Experiment gives Fe2O3 (α, R-3c) a work function of 5.4 eV (single crystal, (0001) face, polished and annealed). DFT (PBEsol) predicts that a (0001)-oriented surface of iron(III) oxide (Fe2O3) (#167) (8.8 Å film) has an electron work function of 3.80 eV.
r2SCAN+D3(BJ)-ATM gives a neutral oxygen-site vacancy in cadmium(II) oxide (CdO) (#136) (32-atom cell, O-rich) a defect formation energy of 2.67 eV.
PET-OMAD-S (machine-learned potential) predicts that a 2D sheet of BiInSb2Te6 (#8) (1 layer) (remark: doubtful: it includes the strain energy of another functional's geometry) has a ΔEf of -0.16 eV atom⁻¹.
When AlN (P63mc) is measured, the ionisation energy is 9.5 eV (air-exposed epitaxial film, unchanged after sputter and anneal, synchrotron ARUPS). r2SCAN+D3(BJ) predicts that a (10-10)-oriented surface of aluminum nitride (AlN) (8.1 Å film) has an ionization energy of 5.80 eV.
Measurements on ZnTe (F-43m) find an ionisation energy of 5.79 eV. BLYP gives a (11-20)-oriented wurtzite zinc telluride surface (6.4 Å film) an ionization energy of 5.08 eV.
r2SCAN meta-GGA gives Fe substituting for Ni (next to 3 Au, 1 Cu, 6 Ni and 4 Sn) in Ni4AuCuSn2 (R-3m) (1 in 16) a mean density of states in a window of roughly ±0.4 eV centred on EF of 0.517 states/eV per atom, an electron spin polarization in an energy window around EF of -6.45 %, a total magnetic moment per cell of 2.725 μ_B and a largest local magnetic moment (spin contribution) of 2.572 μ_B.
PBE+D3(BJ) predicts that a sheet of Hf2ZrSe4Te2 (C2/m) (2 layers) has a cleaving energy of 0.46 J/m².
DFT-LDA gives the (010) surface of In5GaAs6 (Cm) (19.5 Å film) (remark: doubtful: it includes the strain energy of another functional's geometry) a surface formation energy of 0.66 J/m².
Experimentally, bulk NiAl (CsCl structure, Pm-3m) has a band gap of 0 eV (metallic, no gap). DFT (PBE) gives the (110) surface of B2 NiAl (Pm-3m) (4.1 Å film) a calculated E_gap of 0.00 eV.
PET-OMat-S (machine-learned potential) gives a neutral Ti-on-Nb antisite in TiNbCo4 (F-43m) (24-atom cell, from the pure elements) a defect formation energy of -0.41 eV.
DFT (PBEsol) gives a (110)-oriented CoNiSi4 surface (#141) (7.6 Å film) (remark: doubtful: it includes the strain energy of another functional's geometry) a surface formation energy of 1.81 J/m².
PET-OMAD-S (machine-learned potential) predicts that In2AlSbAs2 (#156) has an atomic volume of 28.4 Å3/atom.
DFT (PBE) gives TaVN2 (#44) a ΔEf of -1.36 eV atom⁻¹.
DFT (PBE) predicts that a substitutional silicon impurity at the arsenic site in CaAs2O6 (#162) (1 in 6) has a calculated largest energy gap near the Fermi level of 3.292 eV and a calculated energy gap between occupied and unoccupied states of 0.000 eV.
DFT (PBE) predicts that a neutral sulfur-site vacancy in spinel trinickel tetrasulfide (28-atom cell) has an average outward relaxation of the first-neighbor shell around the defect of 0.190 Å and a maximum host-atom displacement of 0.480 Å.
HSE06@PBE predicts that the (010) surface of K2NaAlAs2 (Ibam) (15.1 Å film) has an ionization energy of 2.39 eV.
DFT (PBEsol) gives KNaTeO3 (P3) a ΔEf of -1.52 eV atom⁻¹.
In the lab, InN (P63mc) shows an electron affinity of 5.8 eV (approximate). RPBE gives a (11-20)-oriented surface of indium(III) nitride (InN) (7.1 Å film) an electron affinity χ of 4.58 eV.
DFT (PBE) predicts that a 2D sheet of SnPtS4 has an ionization energy of 6.14 eV.
HSE06@PBE gives a (11-20)-oriented Ca2SbCl surface (#156) (4.6 Å film) a calculated E_gap of 2.03 eV.
DFT (PBE) predicts that a (10-10)-oriented MnFeTe2 surface (#164) (14.4 Å film) (remark: doubtful) has a mean density of states in a window of roughly ±0.2 eV centred on EF of 0.707 states/eV per atom and an electron spin polarization in an energy window around EF of -4.94 %.
DFT (PBE) predicts that a substitutional chromium impurity at the niobium site (6-fold site) in Nb3B2 (#127) (1 in 18) has a lattice parameter a of 6.185 Å, a cell length c of 3.280 Å, a mean distance between the dopant and its 6 nearest neighbours of 2.424 Å and a change in average atomic volume of -1.403 %.
rigid-ion Morse (force field) gives SnGeSi4O12 (#5) a shear modulus (VRH average) of 23.42 GPa, a Hill-averaged Young's modulus of 55.73 GPa, a Γ-point frequency of the computational cell's topmost phonon branch of 1039 cm-1, an excess enthalpy over a mechanical mixture of C2 GeSi2O6 and C2 SnSi2O6 of 6.653 meV atom⁻¹, a Hill-averaged Poisson ratio of 0.190 and a polycrystalline longitudinal sound velocity of 4.370 km/s.
DFT (PBEsol) gives a (110)-oriented Mg4ZnO5 surface (#87) (4.7 Å film) a surface formation energy of 1.84 J/m².